{"compound": "antiferroelectric PbZrO3", "system": "Be-on-Zr substitution", "method": "r2SCAN", "Bader charge of the Be atom in charge state 0 [e]": 1.76, "Bader charge of the Be atom in charge state -2 [e]": 1.76}